Calculated properties

Crystal & Space group & Theory & Result \\
\hline
W-Ni-Cu compound WNi5Cu2 & I4/mmm & r²SCAN & volume 11.3 Å³ per atom \\
lead zirconium titanium oxide Pb3Zr2TiO9 & Cm & r²SCAN & electrons per atom (filled shells, Pb 6s) 1.8; band centre from the valence band top (filled shells, Pb 6s) -5.50 eV; electrons per atom (filled shells, Pb 6p) 0.9; band centre from the valence band top (filled shells, Pb 6p) -2.95 eV; electrons per atom (filled shells, Zr 4d) 1.8; band centre from the valence band top (filled shells, Zr 4d) -3.30 eV \\
rubidium magnesium arsenide Rb2Mg5As4 & Cmcm & r²SCAN+rVV10 & volume 25.1 Å³ per atom \\
francium sodium aluminum phosphide Fr2NaAlP2 & Ibam & HSE06 & theoretical band gap 1.92 eV \\